Simulation summary

With DFT (r2SCAN), we obtain for the Sc-Ag-In compound Sc<sub>2</sub>AgIn<sub>3</sub> (space group Pmm2, orthorhombic) a R at λ = 450 nm of 46 %, a R at λ = 550 nm of 52 %, a R at λ = 633 nm of 53 % and a R at λ = 650 nm of 53 %.

Calculations on Sr2Pt6BAs (space group I4mm) with DFT (r2SCAN) yield an abs. cross section per particle volume (small sphere in water, 400–700 nm) of 15 μm²/μm³ and an abs. cross section per particle volume (small sphere in water, 700–1350 nm) of 4.3 μm²/μm³.

Calculations on C<sub>10</sub>H<sub>12</sub>S<sub>4</sub> (space group P-1, triclinic) with hybrid DFT (HSE06) yield a theoretical direct gap E<sub>g</sub>^dir of 2.94 eV and a theoretical fundamental gap including spin–orbit effects of 2.94 eV.

Calculations on rhombohedral K₃RbCs₄I₈ (space group R3̄m, no. 166) with r2SCAN+rVV10 yield a modulus of the potassium nuclear quadrupole coupling e²Qq/h of 0.492 MHz and a highest-frequency K NQR line of 0.251 MHz.

With r2SCAN+rVV10, we obtain for Ba2SmInTe5 (space group Cmc21) an elastic stiffness C11 of 69.5 GPa, an elastic stiffness C12 of 18.5 GPa, an elastic stiffness C13 of 27.3 GPa, an elastic stiffness C22 of 45.9 GPa, an elastic stiffness C23 of 22.2 GPa and an elastic stiffness C33 of 47.6 GPa.

With DFT (r2SCAN), we obtain for the Sc-Ag-Au-Al compound ScAgAu<sub>2</sub>Al<sub>2</sub> (space group P-3m1, trigonal) a zz component of the Al electric-field-gradient tensor in its principal axis system of 3.04 ×10²¹ V/m², an electric field gradient asymmetry η at the aluminum nucleus of 0.00, a modulus of the aluminum nuclear quadrupole coupling e²Qq/h of 10.8 MHz and a highest-frequency Al NQR line of 3.23 MHz.

Calculations on the Y-Mg compound Y<sub>3</sub>Mg (space group P4/mmm, tetragonal) with DFT (r2SCAN) yield an average Y Bader charge of 0.36 e and an average Mg Bader charge of -1.01 e.

Calculations on FLaSe (space group Pnma, orthorhombic) with r2SCAN+rVV10 yield a zz component of the La electric-field-gradient tensor in its principal axis system of -5.16 ×10²¹ V/m², an electric field gradient asymmetry η at the lanthanum nucleus of 0.83, a modulus of the lanthanum nuclear quadrupole coupling e²Qq/h of 25.7 MHz, a highest-frequency La NQR line of 5.10 MHz, a zz component of the Se electric-field-gradient tensor in its principal axis system of -0.97 ×10²¹ V/m² and an electric field gradient asymmetry η at the selenium nucleus of 0.78.

Calculations on calcium hafnium antimonide (CaHfSb) (space group P4/nmm, tetragonal) with r2SCAN+rVV10 yield an abs. cross section per particle volume (small sphere in water, 400–700 nm) of 13 μm²/μm³ and an abs. cross section per particle volume (small sphere in water, 700–1350 nm) of 5.2 μm²/μm³.

Calculations on CaGeMnO<sub>4</sub> (space group Pnma, orthorhombic) with r2SCAN+U yield a modulus of rigidity (G) of 45.9 GPa, an elastic modulus (E) of 120 GPa, a Poisson's ratio ν of 0.31, a D<sub>calc</sub> of 4.08 g/cm³, a B of 102 GPa and a universal elastic anisotropy (A<sub>U</sub>) of 0.16.

With r2SCAN+rVV10, we obtain for AgBiP<sub>2</sub>Se<sub>6</sub> (space group R-3, rhombohedral) a band gap pressure coefficient of -34.6 meV/GPa, a theoretical V(dE_g/dV) of 0.80 eV, a theoretical change in the smallest direct energy gap per unit volumetric strain of 1.55 eV and a B of 23.2 GPa.

Calculations on titanium telluride (TiTe<sub>3</sub>) (space group P2<sub>1</sub>/m, monoclinic) with r2SCAN+rVV10 yield a theoretical bandgap energy of 0.00 eV.

Calculations on Ca<sub>2</sub>GeRh<sub>5</sub>Si<sub>2</sub> (space group P4/mbm, tetragonal) with DFT (r2SCAN) yield an imaginary dielectric function ε<sub>2</sub> (interband only) at 0.5 eV of 32, an imaginary dielectric function ε<sub>2</sub> (interband only) at 0.75 eV of 24, an imaginary dielectric function ε<sub>2</sub> (interband only) at 1 eV of 37, an imaginary dielectric function ε<sub>2</sub> (interband only) at 1.25 eV of 25, an imaginary dielectric function ε<sub>2</sub> (interband only) at 1.5 eV of 25 and an imaginary dielectric function ε<sub>2</sub> (interband only) at 2 eV of 19.

With DFT (r2SCAN), we obtain for the Fe-Cu compound Fe<sub>3</sub>Cu (space group Cmmm, orthorhombic) a heat of formation of 0.05 eV/atom.

With DFT (r2SCAN), we obtain for the Ti-Ta-W compound Ti<sub>2</sub>Ta<sub>3</sub>W<sub>2</sub> (space group C2/m, monoclinic) a number of electrons in occupied 3d states per Ti atom of 2.9, an occupied Ti 3d band centre relative to E<sub>F</sub> of -1.38 eV, a number of electrons in occupied 5d states per Ta atom of 4.1, an occupied Ta 5d band centre relative to E<sub>F</sub> of -1.88 eV, a number of electrons in occupied 5d states per W atom of 5.1 and an occupied W 5d band centre relative to E<sub>F</sub> of -2.14 eV.

With DFT (r2SCAN), we obtain for Fr2Sn(NH2)6 (space group P-3) an E above hull of 0.0 meV atom⁻¹, a D<sub>calc</sub> of 4.33 g/cm³ and a spin-orbit-corrected formation energy per atom of -0.342 eV/atom.

With DFT (r2SCAN), we obtain for the Y-Ti-Al compound Y<sub>2</sub>TiAl<sub>3</sub> (space group R-3m, rhombohedral) (remark: metallic, and in good metals electrons carry most of the heat) a Pugh ratio (K/G) of 1.30, a longitudinal wave velocity of 6.41 km/s, a speed of sound (transverse waves) of 3.95 km/s, a Debye velocity of 4.36 km/s, a T<sub>Debye</sub> of 471 K and a minimal lattice thermal conductivity (k<sub>min</sub>) of 1.0 W m⁻¹ K⁻¹.

Calculations on calcium lanthanum iridium oxide (Ca<sub>3</sub>La<sub>2</sub>Ir<sub>3</sub>O<sub>14</sub>) (space group C2/m, monoclinic) with DFT (r2SCAN) yield a heat of formation of -2.22 eV/atom.

Calculations on the La-Rh-Zn compound La<sub>3</sub>Rh<sub>3</sub>Zn (space group Cmcm, orthorhombic) with DFT (r2SCAN) yield an atomic volume of 22.5 Å³/atom.

With DFT (r2SCAN), we obtain for Y4Rh2Ga (space group R-3m) a closest Y–Rh contact distance of 2.93 angstrom and a closest Y–Ga contact distance of 3.03 angstrom.

With DFT (r2SCAN), we obtain for the Mo-Fe compound MoFe<sub>3</sub> (space group Fm-3m, cubic) a net magnetization of 1.55 T and a degree of spin polarisation at the Fermi energy of 40 %.

Calculations on As<sub>2</sub>CaFe<sub>2</sub>O<sub>10</sub> (space group C2/m, monoclinic) with r2SCAN+U yield a net spin moment of 0.00 μ_B/atom.

With r2SCAN+rVV10, we obtain for cesium thallium bromide (CsTlBr<sub>4</sub>) (space group P2<sub>1</sub>2<sub>1</sub>2<sub>1</sub>, orthorhombic) a heat of formation of -1.13 eV/atom.

With DFT (r2SCAN), we obtain for Pt<sub>3</sub>SSe<sub>4</sub>Y<sub>8</sub> (space group R-3m, rhombohedral) an elastic stiffness C11 of 122 GPa, an elastic stiffness C12 of 46.1 GPa, an elastic stiffness C13 of 58.3 GPa, an elastic stiffness C33 of 117 GPa, an elastic stiffness C44 of 40.2 GPa and an elastic stiffness C14 of -10.2 GPa.